PBEsol predicts that HfRhGe (P-62m) has a DOS within ~0.2 eV of E$_{F}$ of 0.664 states/eV per atom.
r2SCAN gives LaPdSn2 (Cmcm) a DOS within ~0.2 eV of E$_{F}$ of 0.419 states/eV per atom.
PBEsol gives the (10-10) surface of NbMoCo4 (P-3m1) (12.1 Å film) a DOS within ~0.2 eV of E$_{F}$ of 1.393 states/eV per atom, a spin polarisation near the Fermi level of -5.05 % and a maximum site-projected spin moment of 1.061 μ_B.
PBEsol gives a slab model of the (11$\bar{2}$0) surface of BaSrCuGe (film thickness ~9 Å, plane indexed on the ordered lattice) a DOS within ~0.2 eV of E$_{F}$ of 0.750 states/eV per atom.
AM05 gives the (110) Mg$_{2}$Y$_{3}$In surface (P4/mmm) (t$_{film}$ = 10.6 Å) a DOS within ~0.2 eV of E$_{F}$ of 1.271 states/eV per atom.
r2SCAN predicts that the (100) Mg$_{2}$Pd$_{5}$Al surface (Pbam) (t$_{film}$ = 5.4 Å) has a DOS within ~0.2 eV of E$_{F}$ of 0.357 states/eV per atom.
PBEsol gives the (101) Ru$_{2}$CoAl$_{3}$ surface (P4/mmm) (t$_{film}$ = 8.4 Å) (remark: doubtful) a DOS within ~0.2 eV of E$_{F}$ of 0.802 states/eV per atom.
SG4 gives Ta$_{2}$Co (I4/mcm) a DOS within ~0.2 eV of E$_{F}$ of 0.854 states/eV per atom.
PBEsol gives the (100) Hf$_{2}$PtAu surface (P2$_{1}$/m) (t$_{film}$ = 10.2 Å) (remark: doubtful) a DOS within ~0.2 eV of E$_{F}$ of 0.655 states/eV per atom.
HSE06 gives the (010) TaW$_{2}$Mo$_{4}$ surface (Cm) (t$_{film}$ = 7.9 Å) a DOS within ~0.2 eV of E$_{F}$ of 0.696 states/eV per atom.
N12 gives a slab model of the (101) surface of LaPd$_{4}$In$_{2}$ (slab thickness of about 9 Å, indexed in the ordered cell, In atoms nearest the surface replaced with Ga) a DOS within ~0.2 eV of E$_{F}$ of 0.437 states/eV per atom.
PBEsol gives K$_{3}$Sb$_{2}$ (C2/c) a DOS within ~0.2 eV of E$_{F}$ of 0.755 states/eV per atom, an arithmetic mean of the Voigt and Reuss shear moduli of 7.28 GPa, an isotropic Young's modulus in the Voigt–Reuss–Hill (VRH) scheme of 18.94 GPa, a VRH Poisson's ratio of 0.300, a longitudinal acoustic velocity (polycrystalline average) of 2.840 km/s and a polycrystalline transverse sound velocity of 1.518 km/s.
PBEsol gives Pt5Sn (Cmmm) a DOS within ~0.2 eV of E$_{F}$ of 0.873 states/eV per atom, an arithmetic mean of the Voigt and Reuss shear moduli of 58.45 GPa, an isotropic Young's modulus in the Voigt–Reuss–Hill (VRH) scheme of 162.6 GPa, a VRH Poisson's ratio of 0.391, a longitudinal acoustic velocity (polycrystalline average) of 4.109 km/s and a polycrystalline transverse sound velocity of 1.741 km/s.
r²SCAN+rVV10 predicts that Hf$_{3}$PdNi$_{2}$Al$_{3}$ (P$\bar{6}$2m) has a DOS within ~0.2 eV of E$_{F}$ of 0.355 states/eV per atom.
HSE06 gives the (110) Y$_{2}$CoZn surface (Fm$\bar{3}$m) (t$_{film}$ = 12.0 Å) a DOS within ~0.2 eV of E$_{F}$ of 0.616 states/eV per atom.
r²SCAN+SOC predicts that SrPdRuGe2 (I-4m2) has a DOS within ~0.2 eV of E$_{F}$ of 0.312 states/eV per atom.
HSE06 predicts that a slab model of the (0001) surface of Ta$_{2}$WCo$_{9}$ (slab thickness ca. 12 Å, Miller indices {111} in the underlying cubic lattice, Ir substitution at the outermost Co positions) has a DOS within ~0.2 eV of E$_{F}$ of 0.398 states/eV per atom.
HISS gives the (110) TiTaMo$_{2}$ surface (P4mm) (t$_{film}$ = 6.7 Å) a DOS within ~0.2 eV of E$_{F}$ of 0.842 states/eV per atom.
r2SCAN gives the (100) Ca$_{2}$AgIn surface (Pmma) (t$_{film}$ = 10.5 Å) (remark: doubtful) a DOS within ~0.2 eV of E$_{F}$ of 0.665 states/eV per atom.
LDA predicts that the (110) IrCoGe$_{2}$ surface (Fm$\bar{3}$m) (t$_{film}$ = 8.5 Å) has a DOS within ~0.2 eV of E$_{F}$ of 0.710 states/eV per atom and a maximum site-projected spin moment of 0.343 μ_B.
PBEsol gives a slab model of the (001) surface of La$_{2}$Au$_{4}$Ag$_{3}$ (film thickness ~7 Å, plane indexed on the ordered lattice) a DOS within ~0.2 eV of E$_{F}$ of 0.518 states/eV per atom.
HSE06 gives the (101) surface of HfCuGeSi (P4/nmm) (10.3 Å film) a DOS within ~0.2 eV of E$_{F}$ of 0.259 states/eV per atom.
r2SCAN predicts that the (11$\bar{2}$0) Hf$_{2}$CSe surface (R3m) (t$_{film}$ = 8.4 Å) has a DOS within ~0.2 eV of E$_{F}$ of 0.287 states/eV per atom.
LDA predicts that the (100) AgCuAl surface (I4mm) (t$_{film}$ = 6.3 Å) has a DOS within ~0.2 eV of E$_{F}$ of 0.411 states/eV per atom.